DFT results

At the TM level, Hf$_6$Sn$_2$Ge [P-62m] shows a formation energy from the elements of -0.59 eV/atom. At the r2SCAN level, Ti$_3$Sn [I4/mmm] shows a formation energy from the elements of -0.32 eV/atom. According to MACE-MPA-0 (machine-learned potential), InGa$_4$PAs$_4$ [Imm2] has a formation energy from the elements of -0.33 eV/atom. According to HSE06, Au$_2$Al [Pnma] (remark: doubtful: it includes the strain energy of another functional's geometry) has a formation energy from the elements of -0.34 eV/atom. Experiment gives Au2Al (γ) a formation enthalpy of -104.7 kJ/mol. At the HSE06 level, Ga4SeS3Te2 [Cm] shows a formation energy from the elements of -0.66 eV/atom. According to PBEsol, Cd$_5$SeTe$_4$ [I-4m2] has a formation energy from the elements of -0.40 eV/atom. At the PBEsol level, Ni$_3$AuInBi [P3m1] shows a formation energy from the elements of 0.02 eV/atom. At the PET-MAD-S 1.6 (machine-learned potential) level, ZrVGe [I4/mmm] shows a formation energy from the elements of -0.74 eV/atom.